Simulation summary

Q: What does MACE-MPA-0 (machine-learned potential) give for Fe4Ga3Si (space group Im-3m)?
A: The longitudinal sound velocity vl (polycrystalline) is 5.681 km/s, the aggregate shear-wave velocity VS is 3.045 km/s and the elastic Debye temperature θD is 445.3 K.

Task: estimate the PBEsol result for ordered BaHf0.5Zr0.5F6 (space group C222, orthorhombic) (biaxially strained by +1% in the (100) plane).
Answer: computed Eg 6.52 eV

Q: What does PBEsol give for Mn3AlTe6 (space group Pm, monoclinic) (pressure: 1.5 GPa)?
A: The lattice constant a is 6.785 Å, the unit-cell parameter b is 3.909 Å, the unit-cell parameter c is 9.459 Å, the density ρ is 6.464 g cm⁻³, the nearest-neighbor distance averaged over all atoms is 2.636 Å and the shortest Te–X distance (X in the first shell) is 2.560 Å.

Q: What does SCAN give for Ca2Cu2ZnO2S2 (space group I4/mmm, tetragonal) (biaxially strained by +1.5% in the (100) plane)?
A: The computed Eg is 1.07 eV.